Computed values

formula, symmetry, functional, electronic DOS in a window of about ±0.2 eV centered on the Fermi energy [states/eV per atom], spin polarization ratio near the Fermi energy [%], largest local magnetic moment (spin contribution) [μB]
monoclinic VPtS₄, P2/m, LDA (VWN), 0.429, 75.87, 1.001